When Ca2ZrIr4Ga3 [No. 115] is calculated with r2SCAN, the spectral position of the reflectivity minimum is 450 nm and the reflectance at the local minimum of the reflection spectrum is 43 %.
We ran r2SCAN on YHfSi [No. 129] and found that its spectral position of the reflectivity minimum is 720 nm and its reflectance at the local minimum of the reflection spectrum is 41 %.
We ran r2SCAN on Ti3Rh5 [Pbam] and found that its spectral position of the reflectivity minimum is 560 nm and its reflectance at the local minimum of the reflection spectrum is 56 %.
We ran r2SCAN on Ta15W [Pm-3m] and found that its spectral position of the reflectivity minimum is 560 nm and its reflectance at the local minimum of the reflection spectrum is 37 %.
When LaMgPt2Zn2 [No. 164] is calculated with r2SCAN, the spectral position of the reflectivity minimum is 460 nm and the reflectance at the local minimum of the reflection spectrum is 43 %.
We ran r2SCAN on Y2AgAl3 [No. 69] and found that its spectral position of the reflectivity minimum is 500 nm and its reflectance at the local minimum of the reflection spectrum is 39 %.
When LaMg4Pd2 [No. 65] is calculated with r2SCAN, the spectral position of the reflectivity minimum is 400 nm and the reflectance at the local minimum of the reflection spectrum is 51 %.
When TiRh3Zn2 [P4/mmm] is calculated with r2SCAN, the spectral position of the reflectivity minimum is 520 nm and the reflectance at the local minimum of the reflection spectrum is 47 %.
When YbZn2As2 [No. 164] is calculated with r2SCAN, the spectral position of the reflectivity minimum is 720 nm and the reflectance at the local minimum of the reflection spectrum is 31 %.
We ran r2SCAN on Y4Cu2AuZn [No. 166] and found that its spectral position of the reflectivity minimum is 430 nm and its reflectance at the local minimum of the reflection spectrum is 34 %.
We ran r2SCAN on Ti2Pd9Te [P4/mmm] and found that its spectral position of the reflectivity minimum is 460 nm and its reflectance at the local minimum of the reflection spectrum is 58 %.
We ran r2SCAN on ScPd4Pt [No. 65] and found that its spectral position of the reflectivity minimum is 600 nm and its reflectance at the local minimum of the reflection spectrum is 53 %.
We ran r2SCAN on LaZnGa2Al [No. 119] and found that its spectral position of the reflectivity minimum is 430 nm and its reflectance at the local minimum of the reflection spectrum is 55 %.
We ran r2SCAN on Sr2Sc4As3O2 [No. 139] and found that its spectral position of the reflectivity minimum is 640 nm and its reflectance at the local minimum of the reflection spectrum is 15 %.
When Sr4AuIn3 [P4/mmm] is calculated with r2SCAN, the spectral position of the reflectivity minimum is 500 nm and the reflectance at the local minimum of the reflection spectrum is 50 %.
We ran r2SCAN on Pt6CuGa [No. 225] and found that its spectral position of the reflectivity minimum is 650 nm and its reflectance at the local minimum of the reflection spectrum is 60 %.
When AcThTe6 [No. 38] is calculated with r2SCAN+rVV10, the spectral position of the reflectivity minimum is 470 nm and the reflectance at the local minimum of the reflection spectrum is 30 %.
When CuAu6Zn [P4/mmm] is calculated with r2SCAN, the spectral position of the reflectivity minimum is 500 nm and the reflectance at the local minimum of the reflection spectrum is 40 %.
When TaTe2 [No. 62] is calculated with r2SCAN+rVV10, the spectral position of the reflectivity minimum is 520 nm and the reflectance at the local minimum of the reflection spectrum is 32 %.
We ran r2SCAN on LaMgIr4 [No. 216] and found that its spectral position of the reflectivity minimum is 530 nm and its reflectance at the local minimum of the reflection spectrum is 62 %.
When LaZn2 [No. 227] is calculated with r2SCAN, the spectral position of the reflectivity minimum is 700 nm and the reflectance at the local minimum of the reflection spectrum is 63 %.
We ran r2SCAN on Y2MgZn2 [No. 127] and found that its spectral position of the reflectivity minimum is 720 nm and its reflectance at the local minimum of the reflection spectrum is 51 %.
When SrZn2GaAl [No. 44] is calculated with r2SCAN, the spectral position of the reflectivity minimum is 660 nm and the reflectance at the local minimum of the reflection spectrum is 46 %.
When La6CSe3S2 [No. 12] is calculated with r2SCAN+rVV10, the spectral position of the reflectivity minimum is 550 nm and the reflectance at the local minimum of the reflection spectrum is 13 %.
We ran r2SCAN on ZrAu3 [No. 59] and found that its spectral position of the reflectivity minimum is 420 nm and its reflectance at the local minimum of the reflection spectrum is 39 %.
We ran r2SCAN on Li2La2Ge3 [No. 63] and found that its spectral position of the reflectivity minimum is 490 nm and its reflectance at the local minimum of the reflection spectrum is 44 %.
When SrRuIrGe2 [No. 119] is calculated with r2SCAN, the spectral position of the reflectivity minimum is 510 nm and the reflectance at the local minimum of the reflection spectrum is 38 %.
We ran r2SCAN on Sr10Si10O [No. 71] and found that its spectral position of the reflectivity minimum is 500 nm and its reflectance at the local minimum of the reflection spectrum is 31 %.
We ran r2SCAN on LaMg4Zn2 [No. 65] and found that its spectral position of the reflectivity minimum is 420 nm and its reflectance at the local minimum of the reflection spectrum is 63 %.
When TaPdPt3 [No. 15] is calculated with r2SCAN, the spectral position of the reflectivity minimum is 560 nm and the reflectance at the local minimum of the reflection spectrum is 53 %.
When CaYCuGa [No. 216] is calculated with r2SCAN, the spectral position of the reflectivity minimum is 720 nm and the reflectance at the local minimum of the reflection spectrum is 36 %.
We ran r2SCAN on YNbNi [Pmmn] and found that its spectral position of the reflectivity minimum is 460 nm and its reflectance at the local minimum of the reflection spectrum is 52 %.